{"compound": "chlorine replacing one molybdenum atom 2.4 Å beneath the silicon-terminated (10-11) face of hexagonal MoSi2", "system": "Cl displaced from the lattice site after relaxation", "method": "r2SCAN+rVV10 on rescaled rev-vdW-DF2 geometries", "remark": "the same calculation in rev-vdW-DF2 missed its lab check on pure metals; metastable, as a structure with a displaced host atom lies over 1 eV lower", "incorporation energy of Cl in place of Mo (Cl supplied by gaseous HCl minus ½ H2, displaced atom going to crystalline Mo) [eV]": 5.91}
{"compound": "one copper atom incorporated on the tantalum sublattice of TaSi2 at 4.2 Å below the silicon-terminated (10-12) face", "method": "BEEF-vdW on rescaled rev-vdW-DF2 geometries", "remark": "the same calculation in rev-vdW-DF2 missed its lab check on pure metals", "reaction energy ΔE for host + Cu(s) → Cu-substituted host + Ta(s) [eV]": 3.39}